Computed values

formula  space group  system  theory  E<sub>ord</sub> (MLIP energies, cells relaxed with the MLIP and not DFT) [meV atom⁻¹]
Ba6Mg19In4  F-43m  pair: In Mg  a learned potential, in random cells that it relaxed and DFT didn't  4